We ran r²SCAN with a full core hole on an O atom (neighbours Ga at 1.89 Å (which has 4 O), In at 2.06 Å (4 O), In at 2.22 Å (6 O)) in a-InGaZnO4 (low density, 5.24 g/cc) (sample 1, generated by quenching, no defect introduced, smeared by 1 eV, energy axis anchored to the peak position measured for ZnO) (remark: not checked against measurements; a learned potential made the glass) and found that its O K-edge absorption cross section at the 1st of 3 peaks is 1.07 Mb, its σ_abs at O K-edge peak 2 of 3 is 0.68 Mb and its oxygen K-edge X-ray absorption cross section at peak 3 of 3 is 0.68 Mb.